Computed values

| crystal | space group | system | theory | remark | E$_{form}$ [eV] |
|---|---|---|---|---|---|
| V$_2$Pd$_2$C | R$\bar{3}$m | neutral Pd-site vacancy (v$_{Pd}$), 35-atom supercell, elemental reference states | PET-OMAD-S (machine-learned potential) | - | 2.15 |
| Cs$_2$SnHgBr$_6$ | Fm$\bar{3}$m | neutral Sn self-interstitial (Sn$_{i}$), 40-atom supercell, elemental reference states | BLYP | doubtful: it includes the strain energy of another functional's geometry | 1.87 |